formula, case, functional, remark, isotropic component of the ¹⁷⁷Hf hyperfine tensor [MHz], dipolar ¹⁷⁷Hf hyperfine coupling constant T (A∥ = a_iso + 2T) [MHz]
baddeleyite-type HfO₂, "Mo_{Hf} defect, charge +1, spin 1/2, about C1 symmetry, nucleus: Hf with 7 O at 2.04 to 2.23 Å, 3.41 Å from the atom with the most spin", PBEsol on HSE06 geometries, hardly checked against measurements for such a metal; the isotropic part lacks core polarization, 27.8, 1.32